{"formula": "NbGeO4", "sg": "Cmmm", "case": "-2% biaxial strain in the (001) plane", "xc": "PET-OMAD-S (machine-learned potential)", "energy relative to the unstrained cell [meV/atom]": 11.96, "mean in-plane stress, positive in tension [GPa]": -9.289}
{"formula": "semseyite (Pb9Sb8S21)", "case": "applied [100]–[010] shear of +1.12%", "xc": "PET-OMat-S (machine-learned potential)", "energy relative to the unstrained cell [meV/atom]": 0.190, "shear stress [GPa]": 0.196}
{"formula": "NiTiO3", "sg": "R32", "case": "-1.5% biaxial strain in the (0001) plane", "xc": "SevenNet-l3i5 (machine-learned potential)", "remark": "not the ground state", "energy relative to the unstrained cell [meV/atom]": 4.292, "mean in-plane stress, positive in tension [GPa]": -4.472}
{"formula": "BaLaCuS2Se", "sg": "Cmcm", "case": "(100) plane strained biaxially by +3%, remaining dimensions unchanged", "xc": "r2SCAN", "remark": "doubtful", "energy relative to the unstrained cell [meV/atom]": 13.13}
{"formula": "CoAuCuBi3", "sg": "P-3m1", "case": "(11-20) biaxial strain, ε = -2.4%", "xc": "MACE-MPA-0 (machine-learned potential)", "energy relative to the unstrained cell [meV/atom]": 8.252, "mean in-plane stress, positive in tension [GPa]": -2.525}
{"formula": "CuSiP2", "sg": "I-42d", "case": "[100] axis strained uniaxially by -2.4%", "xc": "PET-OMAD-S (machine-learned potential)", "energy relative to the unstrained cell [meV/atom]": 0.422, "uniaxial stress, positive in tension [GPa]": -0.352}
{"formula": "ScPtAuCu", "sg": "Pmmm", "case": "+0.75% biaxial strain in the (001) plane", "xc": "SevenNet-0 (machine-learned potential)", "energy relative to the unstrained cell [meV/atom]": 0.888, "mean in-plane stress, positive in tension [GPa]": 1.174}
{"formula": "W3Pb", "sg": "Pm-3n", "case": "(111) plane strained biaxially by +1.5%, remaining dimensions unchanged", "xc": "EAM (force field)", "energy relative to the unstrained cell [meV/atom]": 19.43, "mean in-plane stress, positive in tension [GPa]": 10.52}
{"formula": "MgSn3O4", "sg": "I4mm", "case": "applied [110]–[001] shear of +1.2%", "xc": "SevenNet-0+D3(BJ) (machine-learned potential)", "energy relative to the unstrained cell [meV/atom]": 0.025, "shear stress [GPa]": 0.033}
{"formula": "TaNb3As2P2", "sg": "C2", "case": "(001) plane strained biaxially by +4.5%, remaining dimensions unchanged", "xc": "PET-OMat-S (machine-learned potential)", "energy relative to the unstrained cell [meV/atom]": 80.91, "mean in-plane stress, positive in tension [GPa]": 15.15}
{"formula": "WTa2Al8", "sg": "C2/m", "case": "[001] axis strained uniaxially by -3%", "xc": "PET-MAD-S 1.6 (machine-learned potential)", "energy relative to the unstrained cell [meV/atom]": 8.376, "uniaxial stress, positive in tension [GPa]": -5.961}
{"formula": "YPd2Al", "sg": "P63/mmc", "case": "(0001) plane strained biaxially by +2%, remaining dimensions unchanged", "xc": "PET-OMAD-S (machine-learned potential)", "energy relative to the unstrained cell [meV/atom]": 11.34, "mean in-plane stress, positive in tension [GPa]": 4.738}